Calculated properties

With a collision-limit estimate on PBE0-D3(BJ), we obtain for the gas-phase reaction Pd(Me-amd)2 → Pd(Me-amd) + Me-amd (Me-amd: N,N'-dimethylacetamidinato) (remark: not checked against measurements) a log10 of an upper bound on the high-pressure rate constant in s⁻¹ (200 °C) of -14.4, a log10 of an upper bound on the high-pressure rate constant in s⁻¹ (300 °C) of -8.1 and a log10 of an upper bound on the high-pressure rate constant in s⁻¹ (400 °C) of -3.6.
Calculations on an O vacancy in the near-interface region of crystalline monoclinic HfO$_{2}$(001) on amorphous SiO$_{2}$ (1.5 Å into the monoclinic HfO2 from interface 1, at a site bonded to 3 Hf) with TASK (remark: one site in one model; one charge is only metastable; the same calculation in HSE06 missed its lab check) yield a transition level above valence band of monoclinic HfO2 (-1/-2) of 5.74 eV.